Calculated properties

Q: What does DD-PBE0 on HSE06 geometries give for N on O's site next to a vacancy of O in β-Ga2O3 (space group C2/m) (charge +2, spin 1/2, on the O site with 4 Ga at a mean 2.01 Å and the O site with 3 Ga at a mean 1.87 Å, about C1 symmetry, nucleus: Ga with 4 O at 1.85 to 2.08 Å and 1 N at 1.93 Å, 1.93 Å from the atom with the most spin)?
A: The nuclear quadrupole coupling constant (NQCC) of gallium-69 is 29.2 MHz and the spin density integrated over the atom's Voronoi cell is -0.003 electrons.

Q: What does DD-PBE0 on HSE06 geometries give for the nitrogen-nitrogen pair (N(i)–N(i)) in wurtzite GaN (space group P63mc) (charge +1, spin 1/2, about C1 symmetry, nucleus: Ga with 4 N at 1.91 to 1.96 Å, 2.45 Å from the atom with the most spin)?
A: The nuclear quadrupole coupling constant (NQCC) of gallium-69 is 20.8 MHz and the spin density integrated over the atom's Voronoi cell is 0.009 electrons.

Task: estimate the r²SCAN on HSE06 geometries result for Mg on Zn's site next to interstitial O in InGaZnO4 (space group P2/m) (Ga and Zn ordered in rows, charge +1, spin 1/2, about Cs symmetry, nucleus: Ga with 5 O at 1.87 to 2.14 Å, 4.49 Å from the atom with the most spin, mean of 2 alike).
Answer: nuclear quadrupole coupling constant (NQCC) of gallium-69 -9.30 MHz and spin density integrated over the atom's Voronoi cell 0.000 electrons